Simulation summary

Within DD-PBE0 on HSE06 geometries, the Y_Al–Zr_Al pair in w-AlN (charge 0, spin 1/2, about Cs symmetry, nucleus: Al with 4 N at 1.87 to 1.93 Å, 3.0 Å from the atom with the most spin) is found to have an e²qQ/h of ²⁷Al of -3.89 MHz and a ∫(ρ↑ − ρ↓) dV over the atom's Voronoi cell of 0.016 electrons.